Ti2ZrHfS4Se4 (C2/m) / BEEF-vdW (remark: doubtful: it includes the strain energy of another functional's geometry) / energy of mixing ΔE_mix (reference states: HfTiS2Se2 and ZrTiS2Se2, both in space group P-3m1) 0.257 meV atom⁻¹